First-principles data

amorphous SiO2 film surface with an areal OH density of 4.1/nm², reaction O-H* + Ru(tmm)(CO)3 → O-Ru(CO)3(tmm·H)* (Ru(tmm)(CO)3 = tricarbonyl(trimethylenemethane)ruthenium) at a full inhibitor layer of trimethoxy(propyl)silane (bound by Si(nPr)(OMe)3 + H* → SiC5H13O2* + CH4O; 2.8 per nm²), A = 1.45 nm² per cell by optB88-vdW//r2SCAN+rVV10 (remark: not checked against measurements; from a constrained structure, not a true saddle; one patch of a glass that a learned potential made; the slab has a lower form; the true top may be higher) -> TS energy relative to separated reactants 1.62 eV, activation energy from the adsorbed state 2.23 eV, shift of the transition-state energy by the inhibitor, inhibited less uninhibited surface, each at its best site 1.72 eV
bare (110) face of tungsten, reaction [C2H3O2]* + MoF6 → F* + [C2H3O2]MoF5* at a full inhibitor layer of acetic acid (bound by AcOH → C2H3O2* + ½ H2; 7.4 per nm²), less one molecule per cell,, A = 1.48 nm² per cell by r2SCAN+rVV10 (remark: not checked against measurements; from a constrained structure, not a true saddle; its electronic state is in doubt) -> TS energy relative to separated reactants 0.70 eV
trigonally bonded (sp²) a-BN, reaction B-N + H2 → B-H + H-N of one molecule with one B-N bond, single 1.48 Å bond picked for low TS energy, attacked B 3-fold coordinated by N, leaving N 3-fold coordinated by B with its other bonds at 102° and 143° to this one by r2SCAN on r2SCAN+rVV10 geometries (remark: barely checked against measurements; the glass is a bond-switching model; probably about 0.2 eV too low, to judge by coupled cluster on molecules; the highest of 3 saddles; the H passes by way of another atom) -> energy of the transition state with respect to the separated reactants (free molecule and glass) 0.30 eV, E_a (from the molecule's lowest state next to the bond) 0.36 eV
hydroxylated ZrO2(-111) in the monoclinic phase, with 4.5 bridging OH/nm², reaction [C5H7O2]* + Ru(EtCp)2 → EtCp* + [C5H7O2]Ru(EtCp)* (Ru(EtCp)2 = bis(ethylcyclopentadienyl)ruthenium) at a full inhibitor layer of acetylacetone (enol) (bound by Hacac + OH* → C5H7O2* + H2O; 3.0 per nm²), A = 1.33 nm² per cell by HSE06-D3(BJ)//r2SCAN+rVV10 (remark: not checked against measurements; from a constrained structure, not a true saddle) -> TS energy relative to separated reactants 5.60 eV, activation energy from the adsorbed state 6.31 eV
hydrogenated amorphous silicon nitride (a-SiN:H, 20 at.% H, Si44N62H26 supercell), reaction Si-N + CH3OH → Si-OCH3 + H-N of one molecule with one Si-N bond, averaged over 3 representative bonds by r2SCAN+rVV10 (remark: barely checked against measurements; the glass is a bond-switching model; probably about 0.2 eV too low, to judge by coupled cluster on molecules; many such bonds gave no path; at some sites the attacked bond doesn't fully break; a higher saddle may lie on the way; at some sites it includes a lasting rearrangement of the glass) -> energy of the transition state with respect to the separated reactants (free molecule and glass) 2.75 eV
bare (110) face of molybdenum, reaction SiH3(NiPr2) → SiH2(NiPr2)* + H* (SiH3(NiPr2) = (diisopropylamino)silane) at a full inhibitor layer of butanethiol (bound by BuSH → C4H9S* + ½ H2; 5.9 per nm²), A = 1.54 nm² per cell by optB88-vdW//r2SCAN+rVV10 (remark: not checked against measurements; the inhibitors move aside, over an unknown barrier; the top may be a constrained point on the way into the layer) -> TS energy relative to separated reactants 3.06 eV
amorphous Al2O3 film surface with an areal OH density of 7.2/nm², reaction [C6H13S]* + MoO2Cl2 → Cl* + [C6H13S]MoO2Cl at a full inhibitor layer of hexanethiol (bound by HexSH + OH* → C6H13S* + H2O; 4.5 per nm²), A = 1.11 nm² per cell by ωB97M-V//r2SCAN+rVV10 (remark: not checked against measurements; from a constrained structure, not a true saddle; one patch of a glass that a learned potential made; the slab has a lower form) -> TS energy relative to separated reactants -0.14 eV, activation energy from the adsorbed state 0.40 eV
bare (0001) face of ruthenium, reaction Hf(OtBu)4 → C16H35HfO4* + H* (by C-H scission; Hf(OtBu)4 = tetrakis(tert-butoxo)hafnium) at a full inhibitor layer of 3-hexyne (bound by hexyne → C6H9* + ½ H2; 3.2 per nm²), less one molecule per cell,, A = 1.57 nm² per cell by optB88-vdW//r2SCAN+rVV10 (remark: not checked against measurements) -> TS energy relative to separated reactants 0.59 eV, activation energy from the adsorbed state 1.71 eV, shift of the transition-state energy by the inhibitor, inhibited less uninhibited surface, each at its best site 2.31 eV, final-state energy with products adsorbed, relative to reactants at infinite separation -0.17 eV
amorphous HfO2 with 6.7 OH per nm², reaction [C4H9O3P]H* + HfCl4 → [C4H9O3P]HfCl3* + HCl at a full inhibitor layer of butylphosphonic acid (bound by BuPO3H2 + OH* → PC4H10O3* + H2O; 3.3 per nm²), less one molecule per cell,, 1.19 nm² cell by optB88-vdW//r2SCAN+rVV10 (remark: not checked against measurements; one patch of a glass that a learned potential made; the reference layer relaxed to a lower form) -> TS energy relative to separated reactants -0.89 eV, activation energy from the adsorbed state 0.93 eV, final-state energy with products adsorbed, relative to reactants at infinite separation -1.17 eV, overall energy change of reaction from isolated reactants to isolated products -0.99 eV
amorphous Si3N4 with 4.3 NH2 and 4.3 NH per nm², reaction N-H* + Ru(C6H6)(chd) → N-Ru(C6H6)(chd·H)* (Ru(C6H6)(chd) = (benzene)(1,3-cyclohexadiene)ruthenium) at a full inhibitor layer of acetylacetone (enol) (bound by Hacac + NH2* → C5H7O2* + NH3; 3.4 per nm²), less one molecule per cell,, 1.16 nm² cell by optB88-vdW//r2SCAN+rVV10 (remark: not checked against measurements; a spectator ligand has slipped on or left its metal; an unconfirmed saddle; its edge-sharing tetrahedra may be unusually reactive; one patch of a glass that a learned potential made; the slab has a lower form) -> TS energy relative to separated reactants 1.56 eV, activation energy from the adsorbed state 2.43 eV, shift of the transition-state energy by the inhibitor, inhibited less uninhibited surface, each at its best site 0.97 eV
(0001) surface of wurtzite CoO bearing 5.7 bridging OH groups per square nanometre, representing cobalt native oxide, reaction O-H* + Ru(EtCp)2 → O-Ru(EtCp)* + EtCpH (Ru(EtCp)2 = bis(ethylcyclopentadienyl)ruthenium) at a full inhibitor layer of acetylacetone (enol) (bound by Hacac + OH* → C5H7O2* + H2O; 2.8 per nm²), A = 1.40 nm² per cell by optB88-vdW//r2SCAN+rVV10 (remark: not checked against measurements; a higher saddle may lie on the way; an unconfirmed saddle; other bonds change too; this method nearly closes the oxide's gap) -> TS energy relative to separated reactants 2.92 eV, activation energy from the adsorbed state 3.93 eV, shift of the transition-state energy by the inhibitor, inhibited less uninhibited surface, each at its best site 2.29 eV
bare TiN(100) surface, reaction [C2H6N]* + Ru(EtCp)2 → EtCp* + [C2H6N]Ru(EtCp) (Ru(EtCp)2 = bis(ethylcyclopentadienyl)ruthenium) at a full inhibitor layer of bis(dimethylamino)dimethylsilane (bound by SiMe2(NMe2)2 → SiC4H12N* + C2H6N*; 1.1 per nm²), A = 1.78 nm² per cell by rev-vdW-DF2//r2SCAN+rVV10 (remark: not checked against measurements; from a constrained structure, not a true saddle) -> TS energy relative to separated reactants 3.57 eV, activation energy from the adsorbed state 4.22 eV
amorphous InGaZnO4 film surface with an areal OH density of 6.9/nm², reaction [C4H9S]* + Ru(tmm)(CO)3 → [C4H9S]Ru(tmm)(CO)2* + CO (Ru(tmm)(CO)3 = tricarbonyl(trimethylenemethane)ruthenium) at a full inhibitor layer of butanethiol (bound by BuSH + OH* → C4H9S* + H2O; 5.2 per nm²), less one molecule per cell,, A = 1.16 nm² per cell by rev-vdW-DF2//r2SCAN+rVV10 (remark: not checked against measurements; an unconfirmed saddle; one patch of a glass that a learned potential made; the slab has a lower form) -> TS energy relative to separated reactants 1.92 eV, activation energy from the adsorbed state 2.34 eV
hydrogenated amorphous silicon carbonitride (SiCN:H) with 39% H (modelled as Si36N22C28H54), reaction Si-C + CH3OH → Si-OCH3 + H-C of one molecule with one Si-C bond, at one 1.87 Å bond picked as typical, with the attacked Si bonded to 1 N and 3 C, and the leaving C to 2 H and 2 Si at angles of 105°, 113° and 117° to the bond by r2SCAN on r2SCAN+rVV10 geometries (remark: barely checked against measurements; the glass is a bond-switching model; probably about 0.2 eV too low, to judge by coupled cluster on molecules) -> energy of the transition state with respect to the separated reactants (free molecule and glass) 2.75 eV, E_a (from the molecule's lowest state next to the bond) 2.98 eV
bare (111) face of copper, reaction C6H13S* + H2O → HexSH + OH* at a full inhibitor layer of hexanethiol (bound by HexSH → C6H13S* + ½ H2; 6.1 per nm²), A = 1.48 nm² per cell by optB88-vdW//r2SCAN+rVV10 (remark: r2SCAN+rVV10 missed its lab check on layers' densities and losses; a higher saddle may lie on the way) -> TS energy relative to separated reactants 1.15 eV, largest E_a from a path minimum 0.76 eV
SiBCN glass (H atomic fraction 8%, model stoichiometry Si28B24N54C8H10), reaction Si-C + HF → Si-F + H-C of one molecule with one Si-C bond, minimum over the sampled bonds of this type by rev-vdW-DF2 on r2SCAN+rVV10 geometries (remark: barely checked against measurements; the glass is a bond-switching model; this glass's gap and easiest reactions may be those of defects; probably about 0.2 eV too low, to judge by coupled cluster on molecules; the molecule may have easier ways to react; the attacked bond doesn't fully break) -> energy of the transition state with respect to the separated reactants (free molecule and glass) -0.57 eV